First-principles data

formula  space group  method  mean electron mass [m_e]
orthorhombic Sr₂MgBi₂  Cmc2₁, #36  PBEsol  0.05